Compound; Symmetry; Method; Result
orthorhombic CdMgPbO4; Imma; DFT-r2SCAN; "effective mass of holes in the c direction 4.1 m0; effective hole mass parallel to b 4.7 m0; hole effective mass along [100] 4.8 m0"
KLi2AgBr4; I-42m; r2SCAN+rVV10; "m* of holes parallel to the (001) plane 17 m0; effective mass of holes in the c direction 5.3 m0"
triclinic TmCs3F6; P-1; DFT-r2SCAN; "effective hole mass 21° away from the [11−1] direction 5.2 m0; effective hole mass 17° away from the [1−1−1] direction 11 m0; effective hole mass 23° away from the [1−11] direction 21 m0"
trigonal Ni(BrO4)2·6H2O; P-3; r2SCAN+rVV10; effective mass of holes in the c direction 48 m0